DFT results

r2SCAN + SOC predicts that free carriers (electrons) in orthorhombic lithium bismuth oxide LiBiO2 (Ibam, No. 72) has a maximum PF/τ at 300 K of 16 ×10¹⁰ W/(m K² s), a maximum PF/τ at 600 K of 43 ×10¹⁰ W/(m K² s) and a maximum PF/τ at 900 K of 68 ×10¹⁰ W/(m K² s).
HSE06 + SOC predicts that free carriers (electrons) in monoclinic aluminum niobium oxide AlNbO4 (P2/c, No. 13) has a maximum power factor divided by relaxation time at 300 K with a Seebeck coefficient magnitude of at least 100 μV/K of 12 ×10¹⁰ W/(m K² s).